{"formula": "rocksalt SeY (001) surface", "case": "d_slab = 8.5 Å", "xc": "GGA-PBEsol", "E_surf [J m⁻²]": 0.52}
{"formula": "tetragonal Al₃Co (100) surface", "sg": "P4₂/mnm", "case": "d_slab = 6.2 Å", "xc": "PET-OMat-S (machine-learned potential)", "E_surf [J m⁻²]": 1.81}